Computed values

compound & space group & method & remark & total energy with respect to the Pmma structure [meV/atom] \\
\hline
SiSn & P63mc & rSCAN & doubtful: it includes the strain energy of another functional's geometry & -6.30 \\
rock-salt SiC & Fm-3m & PET-OMat-S (machine-learned potential) & - & 315.8 \\